formula  space group  case  method  remark  result
amorphous SiO2 surface with an OH density of 4.1 nm⁻²  -  reaction butanal → C4H8O* (in which the surface's O-Si bond parts), 1.45 nm² surface unit cell  ωB97M-V//r2SCAN+rVV10  not checked against measurements; one patch of a glass that a learned potential made; the slab has a lower form  adsorbed-product state energy with respect to the isolated reactants -1.54 eV
non-crystalline InGaZnO4 formed by cooling at 270 kelvin per picosecond  -  O atom (neighbours Ga at 1.85 Å (which has 4 O), Ga at 1.87 Å (3 O), Zn at 1.99 Å (4 O); 2.69 Å from the defect) at an O vacancy (charge +1; the missing O was bonded to 1 In, 1 Ga and 2 Zn; nearest metals Ga at 1.8 Å, In at 2.1 Å, Zn at 2.3 Å, Zn at 2.5 Å and In at 3.6 Å)  DFT-r2SCAN  a learned potential made the glass; this form is never the stable one in HSE06  integrated s spin density within the atom's PAW sphere 0.005 electrons; p-projected spin density integrated over the atomic PAW sphere 0.039 electrons
amorphous oxide with a metal composition of In:Ga:Zn = 1:3:2  -  In atom (bonded to 6 O at 2.12 to 2.36 Å), sample 2, generated by quenching, no defect introduced  r2SCAN with semicore states  such values missed their lab check, which had only other elements; a learned potential made the glass  ¹¹⁵In quadrupolar coupling constant C_Q 170 MHz
gas-phase reaction ZnH(NMe2) → Zn + HNMe2  -  -  transition-state theory on PBE0-D3(BJ)  not checked against measurements  log10 k_uni (s⁻¹) in the high-pressure limit at 200 °C -12.1; log10 k_uni (s⁻¹) in the high-pressure limit at 300 °C -7.6; log10 k_uni (s⁻¹) in the high-pressure limit at 400 °C -4.5
Ir(211) with adsorbed NHN  -  -  rev-vdW-DF2  -  nearest-neighbour N_ads–Ir_surf distance 1.92 Å; d(N–N) in the adsorbate 1.27 Å; N–H bond length in the adsorbate 1.03 Å
thermal ALD of Mo on Mo(110) from MoO2Cl2, then HI, then H2  -  doses: 10 Pa for 2 s then 100 Pa for 10 s then 100 Pa for 10 s, with 5 s purges  a mean-field microkinetic model on rev-vdW-DF2 (worse than guessing on published processes)  this model missed its lab check; saturation is unsure, as dense layers rebuild the surface; no growth of Mo, with solid MoO2 favoured; that may be false, as this functional puts deposition too far uphill  net Mo atom uptake per ALD cycle at 300 °C 0.00 atoms/nm²; net Mo atom uptake per ALD cycle at 400 °C 0.00 atoms/nm²
gaseous WOCl4(NCMe)⁺  -  doublet, cation of: (acetonitrile)tetrachlorooxotungsten  ωB97X-D3(BJ)  -  Hirshfeld spin population on the O atom 0.00; minimum Hirshfeld spin population on any Cl atom 0.00; maximum Hirshfeld spin population on a single Cl atom 0.50; Hirshfeld spin population on the acetonitrile ligand 0.00
reaction W((CH3)3CN)2(N(CH3)2)2* → W((CH3)3CN)2(CH3NCH2)(N(CH3)2)* + H* on W(110)  -  -  harmonic transition-state theory on RPBE//rev-vdW-DF2  -  log10 of the forward rate constant in s⁻¹ at 200 °C 4.7; log10 of the forward rate constant in s⁻¹ at 300 °C 6.1; log10 of the forward rate constant in s⁻¹ at 400 °C 7.1; log10(k_rev/s⁻¹) at 300 °C, per site at unit coverages -4.4; log10 of the reactive sticking probability at 300 °C -11.9
HfO2 in the polar orthorhombic Pca2_1 phase  -  0% biaxial strain in the (111) plane of the film  DFT-PBEsol  not checked against measurements  average low-frequency dielectric constant at constant strain 22.3; clamped out-of-plane dielectric constant of the film (static) 22.3; ⟨ε∞⟩ 5.14; long-axis (a) static dielectric constant, strain-clamped 19.9; b-axis static k value at fixed strain 24.7; low-frequency dielectric constant along [001], the polar axis, at constant strain 22.2
reaction of H2O2 with Y(OH)F(H2O)–OY(OH)2(H2O) (model compound for Y2O3) in water that cleaves the Y–O linkage but not the reagent's O–O bond  -  3 additional explicit water molecules, 1 M etchant, pathway in which the metal first binds the incoming group  PBE0-D3(BJ)/SMD//B3LYP-D4  this method missed its lab check; the change with temperature is unreliable; the metal has fewer neighbors than in many solids, so may react far more easily than its film; the metal may hold too few waters; ωB97M-V's barriers on metals are below measured ones; forms with a further bridge, which can be much lower, were left out  log10 of the Eyring rate constant per bond (s⁻¹) at 80 °C and 1 M etchant 8.5
the gas-phase reaction SiH3(OSiH3) → SiH2 + SiH3(OH)  -  -  r2SCAN-D4//PBE0-D3(BJ)  not checked against measurements; the saddle lies below the separated products  single-step barrier height in enthalpy at 298 K 322.6 kJ mol⁻¹
Mn on the Al site at the Σ3 (112)[1-10] symmetric tilt grain boundary of CsCl-type RuAl  -  1.15 solute atoms/nm²  PBEsol + Landauer transport  the same calculation in r2SCAN missed its lab check on pure metals' clean boundaries; what a magnetic solute adds depends strongly on the functional; the functionals differ on the solute's moment; may not be converged  RA of the spin-up channel alone 1.60 fΩ m²; specific resistance for spin-down electrons 1.37 fΩ m²
a-In-Zn-O (cation ratio In:Zn = 1:3)  -  Zn atom (bonded to 4 O; 3.15 Å from the defect) at an O vacancy (charge 0; the missing O was bonded to 1 In and 3 Zn; nearest metals Zn at 1.6 Å, Zn at 1.8 Å, In at 1.9 Å, Zn at 3.1 Å and Zn at 3.2 Å)  LAK on r2SCAN geometries  such values missed their lab check; a learned potential made the glass; it may ionize in a larger cell  QCC C_Q for Zn-67 -19.1 MHz
theta-aluminum(III) oxide  -  F_O defect, charge 0, spin 1/2, on the O site with 3 Al at a mean 1.79 Å, about Cs symmetry, nucleus: Al with 6 O at 1.87 to 2.00 Å, 3.35 Å from the atom with the most spin, mean of 2 alike  r2SCAN on HSE06 geometries  this charge is never the stable one; the isotropic part lacks core polarization  isotropic component of the aluminum-27 hyperfine interaction 19.9 MHz; ²⁷Al anisotropic hyperfine constant b (A∥ = a + 2b) 1.08 MHz
germanium  -  (V_Ge + Ga_Ge) complex, N↑ − N↓ equivalent to 1 μB at q = -2 and 0 μB at q = -3  DD-r2SCAN + one-dimensional multiphonon theory with HSE06 coupling  depends on the cell's size; other routes probably dominate; such values missed their lab check badly, and real capture can be far faster  direct multiphonon electron capture cross-section at 300 K, charge state -2 5.7e-17 cm²
amorphous TiO2 surface with an OH density of 4.1 nm⁻²  -  (1,3-cyclohexadiene)(p-cymene)ruthenium adsorbed, 1.46 nm² surface unit cell  r2SCAN+rVV10  not checked against measurements; one patch of a glass that a learned potential made  E_ads of the molecule (negative = bound) -1.29 eV
wurtzite ZnO  P63mc  Al on Zn's site next to N on O's site, charge 0, Cs symmetry, local vibrational mode: the 2nd highest of 9  PBEsol at r2SCAN's lattice  its lab check passed, but had no case like this  harm. freq. 634 cm⁻¹
amorphous Si3N4 with 4.3 NH2 and 4.3 NH per nm²  -  TiCl4 adsorbed on a full inhibitor layer of acetylacetone (enol) (bound by Hacac + NH2* → C5H7O2* + NH3; 3.4 per nm²), 1.16 nm² cell  transition-state theory on HSE06-D3(BJ)//r2SCAN+rVV10  not checked against measurements; one patch of a glass that a learned potential made; the slab has a lower form; with estimated vibrations  kB T² d ln k_des/dT for molecular desorption at 250 °C 0.97 eV; log10 k_des (k_des in s⁻¹) for desorption of the intact molecule at 150 °C 5.4; log10 k_des (k_des in s⁻¹) for desorption of the intact molecule at 250 °C 7.7; log10 k_des (k_des in s⁻¹) for desorption of the intact molecule at 350 °C 9.2
thermal ALD of MoSi2 on Si-terminated hexagonal MoSi2(10-11) from MoF6, then SiH4, then H2  -  doses: 10 Pa for 2 s then 100 Pa for 10 s then 100 Pa for 10 s, with 5 s purges  a mean-field microkinetic model on r2SCAN+rVV10//rev-vdW-DF2 (worse than guessing on published processes)  this model missed its lab check; some by-products' volatility is assumed; saturation is unsure, as dense layers rebuild the surface; no growth of MoSi2; that may be false, as this functional puts deposition too far uphill  net Mo atom uptake per ALD cycle at 100 °C 0.12 atoms/nm²; net Si atom uptake per ALD cycle at 100 °C 0.047 atoms/nm²
gaseous SiCpF  -  name: (cyclopentadienyl)fluorosilicon  ωB97M-V//ωB97X-D3(BJ)  the ion is at best metastable  weight of Si-centered 3p orbitals in the rearranged anion's excess-electron orbital 87 %; weight of C-centered 2p orbitals in the rearranged anion's excess-electron orbital 5 %; weight of F-centered 2p orbitals in the rearranged anion's excess-electron orbital 4 %; RMS orbital radius r_rms of the additional electron in the rearranged negative ion 2.1 Å
Pt monomer at an A step, the kind with square microfacets, on Pt(111)  -  -  r2SCAN+rVV10  this method missed its lab check on barriers; the slab's magnetism may be an artefact  terrace hopping barrier, upper terrace 0.319 eV; energy barrier for hops parallel to the step, at its lower edge 0.870 eV; Ea for step descent by hopping (initial state at the upper step edge) 0.495 eV; Ehrlich-Schwoebel (ES) barrier, hopping mechanism, as descent saddle minus terrace saddle -0.083 eV; Ea for step descent by exchange (initial state at the upper step edge) 0.381 eV; step-edge (Ehrlich–Schwoebel) barrier for interlayer exchange, descent saddle minus terrace saddle -0.197 eV
gaseous RuF(CO)⁻  -  triplet, anion of: carbonylfluororuthenium  ωB97X-D3(BJ)  -  distance between the ruthenium and fluorine atoms 2.036 Å; distance between the ruthenium and carbon atoms 1.793 Å; C-Ru-F bond angle 180 degrees
gas-phase dissociative ionization e⁻ + Ti(MeCp)Br3 → TiBr3⁺ + MeCp + 2 e⁻  -  -  PBE0-D3(BJ)//ωB97X-D3(BJ)  not checked against measurements  thermochemical reaction threshold ΔE(0 K) 11.85 eV
amorphous SiOCN containing 11 atomic percent hydrogen (modeled as Si40O40N18C10H14)  -  reaction Si-C + H2 → Si-H + H-C of one molecule with one Si-C bond, at one 1.93 Å bond picked as typical, with the attacked Si bonded to 1 O, 1 N and 2 C, and the leaving C to 4 Si at angles of 102°, 107° and 113° to the bond  PBE0-D3(BJ) on r2SCAN+rVV10 geometries  barely checked against measurements; the glass is a bond-switching model; other bonds change too; probably about 0.2 eV too low, to judge by coupled cluster on molecules  ETS (vs. free gas + empty glass) 2.70 eV; ETS − E(lowest state of the molecule beside the bond) 1.04 eV
polar orthorhombic (Pca21) ZrO2 with Ga on 6.25% of the cation sites and compensating vacancies on 1.56% of the O sites  -  (111) film at +1% biaxial strain, one quasi-random Zr30Ga2O63 cell, single domain, axis 1 the long one and 3 along the polarization as counted from fluorite  r2SCAN+rVV10  not checked against measurements  elastic stiffness constant C11 298 GPa; elastic stiffness constant C22 368 GPa; elastic stiffness constant C33 380 GPa; elastic stiffness constant C23 125 GPa; elastic stiffness constant C13 91 GPa; elastic stiffness constant C12 114 GPa
polar orthorhombic (Pca21) ZrO2 with Y on 6.25% of the cation sites and compensating vacancies on 1.56% of the O sites  -  ε = -2% (biaxial), (111) film, Zr30Y2O63 SQS supercell, uniform P reversal along the tetragonal-mediated path  r2SCAN+rVV10  not checked against measurements  polarization reversal barrier 27.9 meV per formula unit; end-point energy difference of the switching path (final minus initial) at fixed dopant arrangement 15.8 meV per formula unit; Ps along c (ΔP/2) 50.4 μC/cm²; out-of-plane component of the spontaneous polarization (Ps) 30.0 μC/cm²
the gas-phase dissociative electron attachment e⁻ + CH2SiMe3 → SiMe3 + CH2⁻  -  parent molecule: trimethylsilylmethyl radical  ωB97M-V//ωB97X-D3(BJ)  not checked against measurements  thermochemical reaction threshold ΔE(0 K) 3.78 eV
clean copper (111) surface  -  reaction [C2H3O2]* + HfCp(NMe2)3 → NMe2* + [C2H3O2]Hf(C5H5)(NMe2)2* (HfCp(NMe2)3 = (cyclopentadienyl)tris(dimethylamido)hafnium) at a full inhibitor layer of acetic acid (bound by AcOH → C2H3O2* + ½ H2; 6.7 per nm²), less one molecule per cell,, lateral cell area 1.48 nm², under 10 Pa of gas  transition-state theory on rev-vdW-DF2//r2SCAN+rVV10  not checked against measurements; an unconfirmed saddle; with estimated vibrations  log k (base 10, k in s⁻¹) for the surface reaction from the adsorbed state at 250 °C -3.4
magnesium–zirconium neutral-atom pair in isolation  -  lowest potential curve found, separated-atom asymptote set to zero  scalar-relativistic PBE0  not checked against measurements  pair interaction energy at an interatomic distance of 1.8 Å 5.555 eV; pair interaction energy at an interatomic distance of 2 Å 2.625 eV; pair interaction energy at an interatomic distance of 2.2 Å 1.026 eV; pair interaction energy at an interatomic distance of 2.4 Å 0.133 eV; pair interaction energy at an interatomic distance of 2.6 Å -0.346 eV
gas-phase abstraction from SiCl(CH3)3 by SiH3 to form Si(CH3)3 and SiH3Cl  -  -  transition-state theory with Eckart tunneling on CCSD(T)//ωB97X-D3(BJ)  this method's rates of abstraction were about tenfold off measurements  log10 of the high-pressure-limit rate constant (cm³ molecule⁻¹ s⁻¹) at 100 °C -28.2; log10 of the high-pressure-limit rate constant (cm³ molecule⁻¹ s⁻¹) at 200 °C -25.1; log10 of the high-pressure-limit rate constant (cm³ molecule⁻¹ s⁻¹) at 300 °C -23.0; log10 of the high-pressure-limit rate constant (cm³ molecule⁻¹ s⁻¹) at 400 °C -21.5
clean NiSi(010) (Pnma setting, b the shortest axis)  -  intact adsorbed NH3, adsorbed at an areal density of 0.89/nm²  r2SCAN on r2SCAN+rVV10 geometries  the thin slab distorts; the surface is metastable, as it has a lower form  work function after adsorption 3.93 eV
amorphous phase of HfAl2O5  -  one H2O molecule, deepest energy well in a single cell, centered 2.27 Å from the closest atom of the undisturbed matrix, with a closest contact of 1.44 Å between H and O  r2SCAN on r2SCAN+rVV10 geometries  not checked against measurements; a learned potential made the glass; for the intact gas, which may also react with the glass  E_sol (vs. free gas, < 0 if bound) -0.20 eV